DFT results

formula; space group; functional; result
ZrHfCN; P4/mmm, No. 123; PET-OMat-S (machine-learned potential); formation energy -1.43 eV/atom
NaInO2; R-3m, No. 166; PBEsol; electron effective mass 0.24 m_e
SnHfO4; Cmmm, No. 65; PBEsol; calculated band gap 2.31 eV
ordered Al0.25Ga0.75Sb; P-43m, No. 215; PBEsol; bulk modulus 53 GPa